| Compound | Case | Method | Remark | Result |
|---|---|---|---|---|
| SiGe (F-43m) with 6.25% of the Ge atoms replaced by Sb (1.5×10²¹ cm⁻³) | ordered alloy supercell, periodic charge-neutral doping, pristine r2SCAN lattice constants, SOC not included | r2SCAN | the same calculation in HSE06 missed its lab check; the sampled k-points may miss some valleys | electron optical mass in the jellium-doped pure host at equal carrier density 0.392 m_0; unscreened free-carrier plasma energy of the undoped crystal with as many electrons and a uniform neutralising background 2.27 eV |
| 3C-SiC (F-43m) with N on 6.25% of the C sites (3.0×10²¹ cm⁻³) | periodic array of neutral dopants, at the undoped r2SCAN lattice, no spin-orbit coupling | TASK on r²SCAN geometries | the same calculation in HSE06 missed its lab check | rigid-band conductivity effective mass of the pure host at the same free-electron density 0.385 m_0; bare plasma energy for the same number of electrons in the rigid bands of the undoped host 3.29 eV |
| Si (Fd-3m) doped with 1.85 at.% substitutional Te (9.2×10²⁰ cm⁻³) | regularly spaced neutral dopants, constrained to the pristine r2SCAN cell, no SO coupling | LAK on r²SCAN geometries | the same calculation in HSE06 missed its lab check | rigid-band conductivity effective mass of the pure host at the same free-electron density 0.389 m_0; bare plasma energy for the same number of electrons in the rigid bands of the undoped host 2.55 eV |
| 2H-phase WSe2 (P63/mmc) with 1% As-for-Se substitution (dopant concentration 3.2×10²⁰ cm⁻³) | periodically doped bulk layered solid, neutral dopants, cell held at the pristine r2SCAN+rVV10 size and shape, no spin-orbit interaction | LAK on r²SCAN+rVV10 geometries | the same calculation in HSE06 missed its lab check | rigid-band m*_opt of the dopant-free host at matched hole concentration 0.827 m_0; unscreened Drude plasma frequency of the pure host with equivalent rigid-band hole doping 0.733 eV |